| Formula | Case | Functional | Remark | Ionization potential (IP) [eV] |
|---|---|---|---|---|
| In₂Ga₄Se₃S₃ | 2D sheet, +6% uniaxial strain along a shortest lattice vector, other dimensions held | HSE06@PBE | doubtful | 6.33 |
| ZnSnBr₆ | 2D sheet | r2SCAN meta-GGA | - | 7.43 |
| In6Te3Se2S | sheet | PBE+D3(BJ) | doubtful | 5.18 |
| BiSbBr₆ | 2D sheet | GGA-PBEsol | - | 6.73 |